Calculated properties

* In<sub>3</sub>Al<sub>4</sub>P<sub>4</sub>Sb<sub>3</sub> (R3m, No. 160): r2SCAN meta-GGA DOS within ~0.4 eV of E<sub>F</sub> 0.086 states/eV per atom
* V<sub>6</sub>PdAl (Pm-3, No. 200): HSE12 DOS within ~0.4 eV of E<sub>F</sub> 0.664 states/eV per atom
* PtPdAuBi (F-43m, No. 216): MS-B86bl (remark: doubtful) DOS within ~0.4 eV of E<sub>F</sub> 0.407 states/eV per atom
* Sc<sub>2</sub>PdCu (Fm-3m, No. 225), neutral V<sub>Pd</sub>, cell size N<sub>atoms</sub> = 32: rev-vdW-DF2 DOS within ~0.4 eV of E<sub>F</sub> 0.819 states/eV per atom
* Cu<sub>4</sub>TlS<sub>3</sub> (P4/mmm, No. 123), neutral Cu<sub>i</sub>, cell size N<sub>atoms</sub> = 32: r2SCAN meta-GGA DOS within ~0.4 eV of E<sub>F</sub> 0.421 states/eV per atom
* Pt3In2 (P63/mmc), Ge substituting for Pt, 1 in 24: optB88-vdW DOS within ~0.4 eV of E<sub>F</sub> 0.285 states/eV per atom
* ordered MgIn<sub>0.8</sub>Ga<sub>0.2</sub> (P4/mmm, No. 123), Pb<sub>In</sub> (site 2 of 2), 1 out of 16: r2SCAN meta-GGA (remark: doubtful) DOS within ~0.4 eV of E<sub>F</sub> 0.342 states/eV per atom
* Sr3Rh8B6 (Fmmm), Ga substituting for B (5-fold site), 1 in 12: DFT (PBEsol) DOS within ~0.4 eV of E<sub>F</sub> 0.282 states/eV per atom
* LaCuAuGe<sub>2</sub> (I-4m2, No. 119): vdW-DF-cx DOS within ~0.4 eV of E<sub>F</sub> 0.273 states/eV per atom
* B2 NiAl (Pm-3m), Sn substituting for Ni, 1 in 16: DFT-LDA DOS within ~0.4 eV of E<sub>F</sub> 0.362 states/eV per atom
* HfCoPtIn (R3m, No. 160): r2SCAN meta-GGA DOS within ~0.4 eV of E<sub>F</sub> 0.267 states/eV per atom, highest spin moment of any atom 1.704 μ_B
* TiCu<sub>9</sub>In<sub>2</sub> (R-3m, No. 166), Ge<sub>In</sub>, 1 out of 8: r2SCAN meta-GGA DOS within ~0.4 eV of E<sub>F</sub> 0.491 states/eV per atom
* Ru<sub>2</sub>Co<sub>3</sub>Ni<sub>5</sub> (P3m1, No. 156), Pt<sub>Ni</sub> (site 4 of 5), Pt doping level: 20%: optB88-vdW DOS within ~0.4 eV of E<sub>F</sub> 1.311 states/eV per atom, electron spin polarization in an energy window around E<sub>F</sub> -36.72 %, total magnetization of the cell 6.873 μ_B, highest spin moment of any atom 1.741 μ_B
* NpSi2 (C2/c), Nb substituting for Np, 1 in 8: DFT-LDA DOS within ~0.4 eV of E<sub>F</sub> 1.697 states/eV per atom, electron spin polarization in an energy window around E<sub>F</sub> 9.49 %, total magnetization of the cell 3.769 μ_B, highest spin moment of any atom 3.241 μ_B
* Sc2CuAl (P4/mmm): r2SCAN meta-GGA DOS within ~0.4 eV of E<sub>F</sub> 0.633 states/eV per atom
* TbRuGa<sub>3</sub> (Pm-3m, No. 221), Ag<sub>Ru</sub>, 1 out of 6: DFT (PBEsol) DOS within ~0.4 eV of E<sub>F</sub> 1.242 states/eV per atom, electron spin polarization in an energy window around E<sub>F</sub> -68.74 %, highest spin moment of any atom 5.876 μ_B
* Sr<sub>3</sub>Ca<sub>2</sub>Sb<sub>3</sub> (P6<sub>3</sub>/mcm, No. 193), neutral Sr<sub>Ca</sub>, cell size N<sub>atoms</sub> = 32: r²SCAN-L DOS within ~0.4 eV of E<sub>F</sub> 0.292 states/eV per atom
* HfZr<sub>3</sub>O (R-3m, No. 166): BEEF-vdW DOS within ~0.4 eV of E<sub>F</sub> 0.849 states/eV per atom
* η-carbide-type Ti<sub>4</sub>Ni<sub>2</sub>O: r2SCAN meta-GGA DOS within ~0.4 eV of E<sub>F</sub> 0.747 states/eV per atom, electron spin polarization in an energy window around E<sub>F</sub> 21.28 %, highest spin moment of any atom 0.468 μ_B
* YAg<sub>6</sub>Al<sub>4</sub> (P-6m2, No. 187): r²SCAN+SOC DOS within ~0.4 eV of E<sub>F</sub> 0.323 states/eV per atom
* ordered TiTa<sub>0.5</sub>Nb<sub>0.5</sub>C<sub>2</sub> (Pmmm, No. 47), neutral V<sub>Nb</sub>, cell size N<sub>atoms</sub> = 32: HSE06 hybrid DFT DOS within ~0.4 eV of E<sub>F</sub> 0.194 states/eV per atom
* Ba<sub>3</sub>Ta<sub>4</sub>O<sub>12</sub> (Im-3m, No. 229), Nb<sub>Ta</sub>, 1 out of 8: HISS DOS within ~0.4 eV of E<sub>F</sub> 0.151 states/eV per atom
* Hf2ZrNbN4 (Pmm2), neutral Hf vacancy (site 1 of 2), 32-atom cell: DFT (PBEsol) DOS within ~0.4 eV of E<sub>F</sub> 0.306 states/eV per atom
* Ba<sub>2</sub>SrAg<sub>6</sub> (P6/mmm, No. 191), Pb<sub>Ag</sub>, Pb doping level: 8.33%: TASK DOS within ~0.4 eV of E<sub>F</sub> 0.408 states/eV per atom